Calculated properties

r²SCAN-D4/SMD//B3LYP-D4 gives neutral Ta–O bond hydrolysis in TaO(OH)2–OTaO(OH)2 (Ta2O5 cluster model) in water (hydrolyzed in pure water, 6 more waters included explicitly) (remark: this method missed its lab check; includes the metal's uptake of water; the metal may hold too few waters; forms with a further bridge, which can be much lower, were left out) a Gibbs free energy of the reactant complex relative to the separated reactants at 25 °C of -114.4 kJ/mol, an activation free energy ΔG‡ for breaking the Ta-O bond at 25 °C (referenced to infinitely separated reactants) of -48.1 kJ/mol and a Gibbs free energy of the product complex relative to the separated reactants at 25 °C of -78.1 kJ/mol.
ωB97M-V/SMD//B3LYP-D4 gives the reaction in which H3PO4 cleaves the Ti–N bond of Ti(OH)3-NHTi(OH)3, a model fragment of an oxidised titanium nitride surface, in an aqueous medium (3 additional explicit water molecules, 1 M etchant, pathway in which the metal first binds the incoming group) (remark: this method missed its lab check; includes the metal's uptake of water; the metal may hold too few waters; forms with a further bridge, which can be much lower, were left out) a Gibbs free energy of the reactant complex relative to the separated reactants at 25 °C of -47.2 kJ/mol, a Gibbs free energy of the first transition state (Ti-O bond formation) relative to the separated reactants at 25 °C of -35.4 kJ/mol, a Gibbs free energy of the intermediate (bond intact, new non-water ligand on the metal) relative to the separated reactants at 25 °C of -82.3 kJ/mol and a Gibbs free energy of the product complex relative to the separated reactants at 25 °C of -122.0 kJ/mol.
PBE0-D3(BJ)/SMD//B3LYP-D4 predicts that scission of the Si-H bond of SiH3-H by HF with H3O⁺ in water (microsolvated by 3 additional H2O, c(preassociated etchant) = 1 mol/L, direct path without an adduct) (remark: this method missed its lab check) has a Gibbs free energy of the reactant complex relative to the separated reactants at 25 °C of 26.7 kJ/mol, a ΔGTS relative to the free reactants at 25 °C (Si–F formed, Si–H broken, 3 H transferred) of 91.7 kJ/mol and a Gibbs free energy of the product complex relative to the separated reactants at 25 °C of -35.9 kJ/mol.
ωB97M-V/C-PCM//B3LYP-D4 gives neutral Nb–O bond hydrolysis in NbO(OH)2–ONbO(OH)2 (Nb2O5 cluster model) in water (hydrolyzed in pure water, 3 more waters included explicitly) (remark: this method missed its lab check; includes the metal's uptake of water; the metal may hold too few waters; forms with a further bridge, which can be much lower, were left out) a Gibbs free energy of the reactant complex relative to the separated reactants at 25 °C of -67.8 kJ/mol, an activation free energy ΔG‡ for breaking the Nb-O bond at 25 °C (referenced to infinitely separated reactants) of -17.5 kJ/mol and a Gibbs free energy of the product complex relative to the separated reactants at 25 °C of -32.8 kJ/mol.
DLPNO-CCSD(T)/CBS//B3LYP-D4 plus ωB97M-V/SMD solvation gives neutral hydrolysis in water of the Si–C linkage in SiF3–C2H5 (cluster model of a low-k film as made or after plasma exposure) (associative mechanism, in pure water, 3 extra water molecules treated explicitly) (remark: this method missed its lab check) a Gibbs free energy of the reactant complex relative to the separated reactants at 25 °C of 26.1 kJ/mol, a Gibbs free energy of the intermediate (adduct) relative to the separated reactants at 25 °C of 38.9 kJ/mol, a ΔG‡ of TS2 for Si–C cleavage with 2 H transfers at 25 °C, measured from the separated reactants of 161.7 kJ/mol and a Gibbs free energy of the product complex relative to the separated reactants at 25 °C of -68.3 kJ/mol.
PBE0-D3(BJ)/SMD//B3LYP-D4 gives the aqueous oxidation of the Si-Si bond of Si(SiH3)(OH)2-SiH3 (a cluster model of silicon) by HO2⁻ (4 further explicit waters, etchant at 1 mol/L, multistep oxidation) (remark: this method missed its lab check) a Gibbs free energy of the reactant complex relative to the separated reactants at 25 °C of -22.2 kJ/mol, a Gibbs free energy of the first transition state (Si-O bond formation) relative to the separated reactants at 25 °C of 19.7 kJ/mol, a Gibbs free energy of the intermediate (adduct) relative to the separated reactants at 25 °C of 3.4 kJ/mol, a Gibbs free energy change from the separate reactants to transition state 2 (Si–O bond formation, Si–Si and O–O bond rupture, H transfer) at 25 °C of 7.0 kJ/mol and a Gibbs free energy of the product complex relative to the separated reactants at 25 °C of -540.6 kJ/mol.
ωB97M-V/C-PCM//B3LYP-D4 predicts that neutral Ge–Si bond hydrolysis in Ge(SiH3)(OH)2–SiH3 (SiGe cluster model) in water (1 extra explicit H2O, pure water, direct path, no adduct) (remark: this method missed its lab check) has a Gibbs free energy of the reactant complex relative to the separated reactants at 25 °C of 11.8 kJ/mol, a ΔGTS vs. isolated reactants (Ge–O formation + Ge–Si scission + H transfer, T = 25 °C) of 167.6 kJ/mol and a Gibbs free energy of the product complex relative to the separated reactants at 25 °C of -7.0 kJ/mol.
ωB97M-V/C-PCM//B3LYP-D4 predicts that the aqueous cleavage of the Si-O bond of Si(OSiH3)(CH3)2-OSiH3 (a cluster model of a low-k organosilicate) by H3PO4 with H3O⁺ (3 further explicit waters, etchant at 1 mol/L, its parts already together, associative path) (remark: this method missed its lab check) has a Gibbs free energy of the reactant complex relative to the separated reactants at 25 °C of 34.0 kJ/mol, a Gibbs free energy difference ΔG at 25 °C of transition state 1 (Si-O formation accompanied by H transfer) with respect to the sum of the isolated reactants of 90.6 kJ/mol, a Gibbs free energy of the intermediate (adduct) relative to the separated reactants at 25 °C of 76.9 kJ/mol, a Gibbs free energy of TS2 (Si–O bond cleavage with H transfer) relative to the separated reactants at 25 °C of 78.6 kJ/mol and a Gibbs free energy of the product complex relative to the separated reactants at 25 °C of 41.4 kJ/mol.
ωB97M-V/SMD//B3LYP-D4 predicts that water-induced Si–F scission in Si(OH)3-F under aqueous conditions (etchant at 1 mol/L, no additional explicit waters, associative path) (remark: this method missed its lab check) has a Gibbs free energy of the reactant complex relative to the separated reactants at 25 °C of 5.6 kJ/mol, a Gibbs free energy of the intermediate (adduct) relative to the separated reactants at 25 °C of 37.2 kJ/mol, a Gibbs free energy of TS2 (Si–F bond cleavage with H transfer) relative to the separated reactants at 25 °C of 130.0 kJ/mol and a Gibbs free energy of the product complex relative to the separated reactants at 25 °C of 40.5 kJ/mol.
LC-ωPBE-D3(BJ)/SMD//B3LYP-D4 predicts that the aqueous-phase reaction Si(C6H5)(OH)2-OSiH3 + F⁻ breaking the Si-O bond (cluster model of a low-k film or silane monolayer) (3 additional explicit water molecules, 1 M etchant, associative mechanism) (remark: this method missed its lab check) has a Gibbs free energy of the reactant complex relative to the separated reactants at 25 °C of 14.9 kJ/mol, a Gibbs free energy of the first transition state (Si-F bond formation) relative to the separated reactants at 25 °C of 38.6 kJ/mol, a Gibbs free energy of the intermediate (adduct) relative to the separated reactants at 25 °C of 37.2 kJ/mol, a Gibbs energy of the Si–O cleavage transition state (TS2) at 25 °C measured from the reactants at infinite separation of 66.6 kJ/mol and a Gibbs free energy of the product complex relative to the separated reactants at 25 °C of 39.2 kJ/mol.
LC-ωPBE-D3(BJ)/SMD//B3LYP-D4 gives neutral Si–O bond hydrolysis in Si(OH)2F–OSi(OH)3 (SiO2 cluster model) in water (associative path, 1 extra explicit water, pure water) (remark: this method missed its lab check) a Gibbs free energy of the reactant complex relative to the separated reactants at 25 °C of 6.5 kJ/mol, a Gibbs free energy of the first transition state (Si-O bond formation) relative to the separated reactants at 25 °C of 45.3 kJ/mol, a relative free energy ΔG of the adduct IM1 at 25 °C (separated reactants taken as zero) of 36.8 kJ/mol, a ΔG(TS2, 2 H transfers) vs. separated reactants at 25 °C of 76.3 kJ/mol, a G(INT2, adduct) − G(separated reactants) at 25 °C of 55.4 kJ/mol and a Gibbs free energy of the product complex relative to the separated reactants at 25 °C of 29.7 kJ/mol.
LC-ωPBE-D3(BJ)/SMD//B3LYP-D4 gives the aqueous cleavage of the Si-O bond of Si(OSiH3)F2-OSiH3 (a cluster model of SiO2) by water (4 further explicit waters, in pure water, associative path) (remark: this method missed its lab check) a Gibbs free energy of the reactant complex relative to the separated reactants at 25 °C of 30.0 kJ/mol, a Gibbs free energy of the first transition state (Si-O bond formation) relative to the separated reactants at 25 °C of 49.1 kJ/mol, a relative free energy ΔG of the adduct IM1 at 25 °C (separated reactants taken as zero) of 31.4 kJ/mol, a ΔG of TS2 vs. separated reactants (H transfer, 25 °C) of 33.6 kJ/mol, a G(INT2, adduct) − G(separated reactants) at 25 °C of 29.1 kJ/mol and a Gibbs free energy of TS3 (2 H transfers) relative to the separated reactants at 25 °C of 44.0 kJ/mol.
r²SCAN-D4/SMD//B3LYP-D4 predicts that cleavage of the Si–C bond in Si(OH)3-CH3, a molecular model of low-k organosilicate glass, by the OH⁻ ion in water (6 additional explicit water molecules, 1 M etchant, associative mechanism) (remark: this method missed its lab check) has a Gibbs free energy of the reactant complex relative to the separated reactants at 25 °C of -15.7 kJ/mol, a Gibbs free energy difference ΔG at 25 °C of transition state 1 (Si-O formation accompanied by H transfer) with respect to the sum of the isolated reactants of 52.7 kJ/mol, a Gibbs free energy of the intermediate (adduct) relative to the separated reactants at 25 °C of 35.9 kJ/mol, a Gibbs energy at 25 °C of the second transition state, where the Si–C bond is cleaved and hydrogen is transferred, referenced to infinitely separated reactants of 125.2 kJ/mol and a Gibbs free energy of the product complex relative to the separated reactants at 25 °C of -107.4 kJ/mol.
PBE0-D3(BJ)/SMD//B3LYP-D4 gives the wet-etch step in which H2O2 cleaves the Al-N bond of Al(OH)2(H2O)-NHAl(OH)2(H2O), a cluster representing AlN, in water without breaking its own O-O bond (3 additional explicit water molecules, 1 M etchant, pathway in which the metal first binds the incoming group) (remark: this method missed its lab check; includes the metal's uptake of water; the metal may hold too few waters; forms with a further bridge, which can be much lower, were left out) a Gibbs free energy of the reactant complex relative to the separated reactants at 25 °C of -13.8 kJ/mol, a relative Gibbs free energy of TS1 (Al-O bond forming and 2 H transfers, 25 °C, separated reactants set to zero) of 34.4 kJ/mol, a Gibbs free energy of the intermediate (bond intact, new non-water ligand on the metal) relative to the separated reactants at 25 °C of -2.6 kJ/mol, a Gibbs free energy of TS2 (Al–N bond cleavage with H transfer) relative to the separated reactants at 25 °C of 53.8 kJ/mol and a Gibbs free energy of the product complex relative to the separated reactants at 25 °C of -36.3 kJ/mol.
ωB97M-V/SMD//B3LYP-D4 gives Al–As bond scission in Al(OH)2(H2O)-AsH2, a molecular model of AlAs, via acidic hydrolysis with H3O⁺ in water (hydrolysis reaction, 3 additional explicit waters, etchant concentration 1 mol/L) (remark: this method missed its lab check; includes the metal's uptake of water; the metal may hold too few waters) a Gibbs free energy of the reactant complex relative to the separated reactants at 25 °C of -12.1 kJ/mol, a transition-state Gibbs energy measured from the separated reactants, for breaking of the Al-As bond and transfer of H, 25 °C of 30.4 kJ/mol and a Gibbs free energy of the product complex relative to the separated reactants at 25 °C of -81.5 kJ/mol.
PBE0-D3(BJ)/SMD//B3LYP-D4 predicts that the rupture of the Si–N linkage of SiF3–NHSiH3 (a molecular model of silicon nitride) on reaction with the F⁻ ion in water (6 additional explicit water molecules, 1 M etchant, associative mechanism) (remark: this method missed its lab check) has a Gibbs free energy of the reactant complex relative to the separated reactants at 25 °C of 12.7 kJ/mol, a Gibbs free energy of the first transition state (Si-F bond formation) relative to the separated reactants at 25 °C of 23.6 kJ/mol, a relative free energy ΔG of the adduct IM1 at 25 °C (separated reactants taken as zero) of -30.6 kJ/mol, a G_rel(TS2) at 25 °C (Si–O bond making, isolated reactants = 0) of 4.0 kJ/mol, a G(INT2, adduct) − G(separated reactants) at 25 °C of -3.5 kJ/mol and a Gibbs free energy of TS3 (H transfer) relative to the separated reactants at 25 °C of 0.4 kJ/mol.
LC-ωPBE-D3(BJ)/SMD//B3LYP-D4 predicts that Si-Si bond cleavage in Si(SiH3)(OH)2-SiH3 (a cluster model of silicon) by HF in aqueous solution (4 additional explicit water molecules, 1 M etchant, associative mechanism) (remark: this method missed its lab check) has a Gibbs free energy of the reactant complex relative to the separated reactants at 25 °C of 21.7 kJ/mol, a Gibbs free energy of the first transition state (Si-F bond formation) relative to the separated reactants at 25 °C of 63.5 kJ/mol, a Gibbs free energy of the intermediate (adduct) relative to the separated reactants at 25 °C of 46.0 kJ/mol, a Gibbs free energy of TS2 (Si–Si cleavage with 2 H transfers) relative to the separated reactants at 25 °C of 90.0 kJ/mol and a Gibbs free energy of the product complex relative to the separated reactants at 25 °C of -95.6 kJ/mol.
ωB97M-V/SMD//B3LYP-D4 predicts that the aqueous wet-etch step in which HF breaks the Si-Cl bond of Si(SiH3)3-Cl (a cluster model for silicon previously etched with a halogen) (6 additional explicit water molecules, 1 M etchant, associative mechanism) (remark: this method missed its lab check) has a Gibbs free energy of the reactant complex relative to the separated reactants at 25 °C of 30.3 kJ/mol, a Gibbs free energy of the intermediate (adduct) relative to the separated reactants at 25 °C of 1.9 kJ/mol and a Gibbs free energy of the product complex relative to the separated reactants at 25 °C of -14.9 kJ/mol.
ωB97M-V/C-PCM//B3LYP-D4 gives the aqueous cleavage of the Ge-Ge bond of Ge(OH)2-Ge on an edge of a ten-atom cage cut from germanium and capped with H, as on a (100) face (a cluster model of germanium) by OH⁻ (3 additional explicit water molecules, 1 M etchant, associative mechanism) (remark: this method missed its lab check) a Gibbs free energy of the reactant complex relative to the separated reactants at 25 °C of 5.9 kJ/mol, a Gibbs free energy of the first transition state (Ge-O bond formation) relative to the separated reactants at 25 °C of 36.7 kJ/mol, a relative free energy ΔG of the adduct IM1 at 25 °C (separated reactants taken as zero) of 16.3 kJ/mol, a Gibbs free energy of TS2 (Ge–Ge bond cleavage) relative to the separated reactants at 25 °C of 28.3 kJ/mol, a ΔG of the second intermediate vs. separated reactants (bond broken, new group bound to the center, 25 °C) of 13.9 kJ/mol and a Gibbs free energy of TS3 (H transfer) relative to the separated reactants at 25 °C of 65.8 kJ/mol.
PBE0-D3(BJ)/SMD//B3LYP-D4 predicts that the aqueous cleavage of the Si-H bond of SiH-H on an edge of a ten-atom cage cut from silicon and capped with H, as on a (100) face (a cluster model of silicon) by OH⁻ with N(CH3)4⁺ (with 3 extra water molecules treated explicitly, 1 mol L⁻¹ preassembled etchant, via an associative pathway) (remark: this method missed its lab check) has a Gibbs free energy of the reactant complex relative to the separated reactants at 25 °C of 24.7 kJ/mol, a Gibbs free energy of the first transition state (Si-O bond formation) relative to the separated reactants at 25 °C of 50.1 kJ/mol, a relative free energy ΔG of the adduct IM1 at 25 °C (separated reactants taken as zero) of 17.0 kJ/mol, a Gibbs energy of the Si–H cleavage transition state (TS2) at 25 °C measured from the reactants at infinite separation of 53.7 kJ/mol, a ΔG of the second intermediate vs. separated reactants (bond broken, new group bound to the center, 25 °C) of 41.3 kJ/mol and a Gibbs free energy of the product complex relative to the separated reactants at 25 °C of -52.3 kJ/mol.
PBE0-D3(BJ)/SMD//B3LYP-D4 predicts that attack of H2O2 on the oxidized tungsten nitride surface model WO2(OH)-NHWO2OH in water that cleaves W–N and leaves O–O intact (3 additional explicit water molecules, 1 M etchant, pathway in which the metal first binds the incoming group) (remark: this method missed its lab check; includes the metal's uptake of water; the metal may hold too few waters; forms with a further bridge, which can be much lower, were left out) has a Gibbs free energy of the reactant complex relative to the separated reactants at 25 °C of -25.1 kJ/mol, a Gibbs free energy of the first transition state (W-O bond formation) relative to the separated reactants at 25 °C of -16.3 kJ/mol, a Gibbs free energy of the intermediate (bond intact, new non-water ligand on the metal) relative to the separated reactants at 25 °C of -23.3 kJ/mol, a Gibbs energy of the W–N cleavage transition state (TS2) at 25 °C measured from the reactants at infinite separation of -6.5 kJ/mol and a Gibbs free energy of the product complex relative to the separated reactants at 25 °C of -112.9 kJ/mol.
ωB97M-V/SMD//B3LYP-D4 gives H2O2/HCl-mediated oxidation of the Ge-Ge bond of Ge(GeH3)3-GeH3 (cluster model for Ge) in water (3 more explicit waters, c(etchant) = 1 mol/L, etchant preassembled, oxidation in one step) (remark: this method missed its lab check) a Gibbs free energy of the reactant complex relative to the separated reactants at 25 °C of 23.1 kJ/mol and a Gibbs free energy of the product complex relative to the separated reactants at 25 °C of -328.7 kJ/mol.
LC-ωPBE-D3(BJ)/SMD//B3LYP-D4 predicts that Si–C bond oxidation by H2O2 in aqueous solution for the Si(OSiH3)(OH)2-CH3 cluster model of low-k organosilicate glass (reactants plus 3 explicit H2O, etchant conc. 1 M, multistep oxidative route) (remark: this method missed its lab check) has a Gibbs free energy of the reactant complex relative to the separated reactants at 25 °C of 21.2 kJ/mol, a Gibbs free energy of the intermediate (adduct) relative to the separated reactants at 25 °C of 101.9 kJ/mol, a Gibbs energy of the second transition state relative to the separated reactants (C-O forms, Si-C breaks and O-O breaks, 25 °C) of 195.7 kJ/mol and a Gibbs free energy of the product complex relative to the separated reactants at 25 °C of -316.8 kJ/mol.
r²SCAN-D4/SMD//B3LYP-D4 predicts that the HO2⁻-mediated cleavage of the Si-N bond of the silicon nitride cluster model Si(NH2)(OH)2-NHSiH3 in water, the O-O bond of HO2⁻ staying intact (3 additional explicit water molecules, 1 M etchant, associative mechanism) (remark: this method missed its lab check) has a Gibbs free energy of the reactant complex relative to the separated reactants at 25 °C of -8.5 kJ/mol, a Gibbs free energy of the first transition state (Si-O bond formation) relative to the separated reactants at 25 °C of 27.0 kJ/mol, a relative free energy ΔG of the adduct IM1 at 25 °C (separated reactants taken as zero) of 10.2 kJ/mol, a ΔG of TS2 vs. separated reactants (H transfer, 25 °C) of 24.5 kJ/mol, a G(INT2, adduct) − G(separated reactants) at 25 °C of 21.4 kJ/mol and a Gibbs free energy of TS3 (Si-N bond cleavage) relative to the separated reactants at 25 °C of 23.6 kJ/mol.